1. Bi3Te2S (P-3m1), Pb substituting for Bi (next to 6 Te), 1 in 18: r2SCAN+D3(BJ) calculated energy of the lowest unoccupied state relative to the highest occupied state 0.000 eV
2. W2SeTe3, Sb substituting for Te (site 1 of 3) in a sheet, 1 in 18: MACE-MPA-0 (machine-learned potential) substitution energy E<sub>sub</sub> 1.1 eV
3. K<sub>2</sub>Ag<sub>2</sub>GeS<sub>4</sub> (Fddd, #70): PET-MAD-S 1.6 (machine-learned potential) E<sub>f</sub> -0.8 eV atom⁻¹
4. In4P3As (P3m1), neutral P-on-As antisite, 32-atom cell: DFT-HSE06 calculated max. energy gap near E<sub>F</sub> 1.154 eV, calculated energy of the lowest unoccupied state relative to the highest occupied state 1.154 eV